First-principles data

When Er2(SO4)3 (Pbcn) is calculated with r²SCAN, the distance to the next valence band is 0.00 eV.
When Ba2BiNbO6 (R-3, #148) is calculated with r²SCAN, the distance to the next valence band is 1.52 eV.
We ran r2SCAN+rVV10 on KNaGa2I4 (P2/m) and found that its distance to the next valence band is 0.28 eV.
When ordered Ta0.25Nb0.75VO5 (Pm, #6) is calculated with r²SCAN, the distance to the next valence band is 0.01 eV.
We ran r²SCAN on Sb2OSe2 (Cmc21, #36) and found that its distance to the next valence band is 0.52 eV.
We ran r²SCAN on K2Zn3S4 (Ibam, #72) and found that its distance to the next valence band is 0.00 eV.
When BaSr2Y6O12 (P-6, #174) is calculated with r²SCAN, the distance to the next valence band is 0.00 eV.
We ran r2SCAN+rVV10 on Cs3RhO3 (Cmcm, #63) and found that its distance to the next valence band is 0.00 eV.
When BaSrZrSnO6 (F-43m, #216) is calculated with r²SCAN, the distance to the next valence band is 0.00 eV.
When Bi3O4Cl (C2/c, #15) is calculated with r²SCAN, the distance to the next valence band is 0.31 eV.
When SrRh2P2 (P3221) is calculated with r²SCAN, the distance to the next valence band is 0.00 eV.
When CsRb2NbTe4 (I-42m, #121) is calculated with r2SCAN+rVV10, the distance to the next valence band is 0.07 eV.
When rock-salt MgS (Fm-3m) is calculated with r²SCAN, the distance to the next valence band is 0.00 eV.
When KBeAsO4 (I-4) is calculated with r²SCAN, the distance to the next valence band is 0.00 eV.
When Rb2KAuO2 (Pnnm, #58) is calculated with r2SCAN+rVV10, the distance to the next valence band is 0.00 eV.
When KNaScF5 (C2/c, #15) is calculated with r²SCAN, the distance to the next valence band is 0.00 eV.